Simulation summary

formula; space group; case; method; remark; result
attack of HF(aq) that breaks the Si–N bond of Si(NH2)2(OH)-NHSiH3 (a cluster representing silicon nitride); -; 6 further explicit waters, etchant at 1 mol/L, associative path; ωB97M-V/SMD//B3LYP-D4; "this method missed its lab check; the change with temperature is unreliable; probably overstates the barrier, as another protonated group would leave first; ωB97M-V's Si-N barriers are far below those from measured etch rates"; "Gibbs energy barrier at 80 °C (largest rise from the reactants or any minimum reached first) 35.4 kJ/mol; log10 of the Eyring rate per bond in s⁻¹ (80 °C, 1 mol/L of etchant) 7.6"
rhenium (Re); #194; -; RPBE on rescaled r²SCAN geometries; -; bulk density of states at the Fermi level 0.775 states/(eV atom)